When an ordered monolayer of the carboxylic acid C7H6O2 (R-COOH → RCOO* + H*, R = phenyl, H* on a surface anion) on bare (1-102) surface of α-Al2O3 is calculated with rev-vdW-DF2 (remark: this kind of calculation missed its lab check), the optimal packing density in terms of energy per molecule, comparing 2.74 and 4.11 is 4.11 molecules/nm².
When an N atom (in C16H40N4Ta; bonded to H, 2 C and Ta; donating an H bond to O) of reacted Ta(NtBu)(NEt2)3 (turned into C16H40N4Ta (with H from the slab, on O)) on OH-terminated m-HfO2(-111) (terminal OH: 2.3 nm⁻², bridging OH: 2.3 nm⁻²) (coverage 0.57 per nm²) is calculated with HSE06 ΔSCF on r2SCAN+rVV10 geometries (remark: not checked against measurements; other products may be lower), the shift in N 1s binding energy relative to N bonded to 2 C and Ta in gaseous TBTDET is 1.66 eV.
We ran HSE06 + one-dimensional multiphonon theory on interstitial N in 3C-SiC [F-43m] (net spin 1 μB at charge +2 and 0 μB at charge +1) (remark: the spin is unsure; other routes probably dominate; such values missed their lab check badly, and real capture can be far faster) and found that its hole trapping cross-section at 150 K, direct multiphonon mechanism, trap charge +1 before capture is 6.4e-20 cm², its hole trapping cross-section at 450 K, direct multiphonon mechanism, trap charge +1 before capture is 4.5e-19 cm², its direct multiphonon hole capture coefficient at 300 K for the defect in charge state +1 is 2.3e-12 cm³/s and its activation energy of the hole capture cross section near 300 K for charge state +1 is 0.04 eV.
When the band of the Si-O stretch of OH bonded to Hf and Si (one mode per cell) at the reacting site after the step O-H* + HfCl4 → O-HfCl3* + HCl on α-quartz SiO2(0001) with 9.7 geminal silanols per nm² (1.4 nm² cell) is calculated with DFT-PBEsol (remark: such values missed their lab check in r2SCAN+rVV10; the product may have lower forms; less sure, as it couples to atoms that were held), the vibrational frequency in the harmonic approximation is 803 cm^-1.
We ran LAK on r2SCAN geometries on a Zn atom (bonded to 4 O; to 5 O without the defect; 3.64 Å from the defect) at interstitial H (charge +1; as a hydroxyl; nearest metals Zn at 2.2 Å, Ga at 2.5 Å, Zn at 2.5 Å, Zn at 2.9 Å and Ga at 3.0 Å) in amorphous GaZnO_x (Ga/Zn = 1/2) (remark: such values missed their lab check; a learned potential made the glass) and found that its nuclear quadrupole coupling constant C_Q of ⁶⁷Zn is -21.4 MHz.
When a Zn atom (bonded to 5 O; to 4 O without the defect; 3.52 Å from the defect) at an O vacancy holding one H (charge -1; as H on metal; the missing O was bonded to 2 In and 1 Zn; nearest metals In at 1.5 Å, In at 1.8 Å, Zn at 2.1 Å, Ga at 3.3 Å and Zn at 3.5 Å) in low-density non-crystalline InGaZnO4 (mass density 5.24 g/cm³) is calculated with HSE06 on r2SCAN geometries (remark: such values missed their lab check; a learned potential made the glass; it may ionize in a larger cell; metals trap two of the electrons, and in HSE06 such forms are almost never as stable as charge +1), the nuclear quadrupole coupling constant C_Q of ⁶⁷Zn is -24.5 MHz.
When the band of the Si-N stretch of NH2 bonded to Si (2 modes per cell) at the reacting site after the step N-H* + HfCl4 → N-HfCl3* + HCl on NH2/H-terminated Si(100)-(2×1) (one of each per dimer, all NH2 on the same side of the dimer row) (1.2 nm² cell) is calculated with rev-vdW-DF2 (remark: the product may have lower forms), the ⟨d⟩ of the stretching bonds is 1.761 Å.
When TaCl5 adsorption on fluorinated bixbyite Y2O3(111), bridging F coverage 3.1 nm⁻² (coverage 0.52 per nm², intact) is calculated with r2SCAN+rVV10, the shortest Cl(adsorbate)-Y(surface) bond length is 2.77 Å, the shortest Ta(adsorbate)-O(surface) bond length is 1.91 Å and the largest change in Ta–Cl bond distance upon adsorption is 0.295 Å.
We ran DFT-r2SCAN on vacant Ga site near the interface of pseudomorphic Al0.25Ga0.75N on GaN(0001) (4.2 Å into the Al0.25Ga0.75N from interface 1, the Ga face, (0001), of GaN against Al0.25Ga0.75N, at a site bonded to 4 N) (remark: one site in one model; one charge is only metastable; the defect moves or rebonds away from this site; a broken-symmetry spin state; the same calculation in HSE06 missed its lab check) and found that its +2/+1 trap level above the GaN valence band edge is -0.31 eV.
When an added oxygen atom in amorphous Hf41Si11N48 (in one cell, at the highest saddle of the easiest endless path, with nearby atoms Si 1.61, Hf 2.38, Hf 2.43, Hf 2.52 Å away) is calculated with DFT-r2SCAN (remark: a learned potential made the glass; no mode is imaginary here, as the unstable one also moves the host), the oxygen vibrational wavenumber in the fixed host (lowest of three modes) is 172 cm^-1, the rigid-host ν_vib(O) for the middle of the three modes is 259 cm^-1 and the vibration frequency of the stiffest of the three oxygen modes in a static host is 734 cm^-1.
We ran r2SCAN on r2SCAN+rVV10 geometries on a surface O atom (bonded to 2 Ta, and to Ti of the adsorbate; 1.7 Å below the adsorbate-free surface's top heavy atom; one of 2 alike) beside the adsorbed product of the step O-H* + TiCl4 → O-TiCl3* + HCl on amorphous Ta2O5 surface at a coverage of 4.7 OH per nm² (coverage 0.79 per nm²) (remark: one small patch, and a learned potential made the glass; the surface is metastable, as it has a lower form; the product may have lower forms) and found that its ground-state partial charge on O from Bader analysis is -1.22 e, its O Bader charge (core-hole state, incl. hole charge) is -0.78 e and its initial-state ΔBE(O 1s) range across like atoms (max − min) is 0.24 eV.
When Hf migration by the vacancy mechanism in NiSi2 [Fm-3m] (on Ni's site, paired with a vacancy of Ni) is calculated with DFT-r2SCAN (remark: not checked against measurements; activation energies built on it missed their lab check), the 3D migration barrier is 3.41 eV and the highest transition-state energy among the impurity hops, referenced to the ground-state impurity–vacancy complex is 3.41 eV.